{"formula": "bare (10-10) face of AlN", "case": "surface Al atom (bonded to 3 N, and to Cl of the adsorbate; level with the adsorbate-free surface's top heavy atom) beside intact adsorbed AlMe2Cl, surface coverage 1.08 nm⁻²", "xc": "r2SCAN+rVV10", "remark": "at best metastable, as a reacted form is lower", "Al-N bond length (min) [Å]": 1.78, "longest Al–N bond [Å]": 1.89, "Al–Cl bond length to the adsorbate [Å]": 2.36}